First-principles data

H interstitial in a stack of amorphous HfO2 between two TiN(001) electrodes (depth in electrode 3.2 Å (from interface 1), sheet density 8.6×10¹³ cm⁻²) was studied in HSE06 (remark: one site in one model; not checked against measurements), where its defect formation energy at the electrode Fermi level, referenced to H2 molecules equals 2.35 eV.